Computed values

At the GGA-PBEsol level, SnGeSeS in Cm (2 + 2 superlattice) shows an average distance between Se and its 6 nearest neighbours of 2.890 angstrom and an average distance between S and its 6 nearest neighbours of 2.858 angstrom.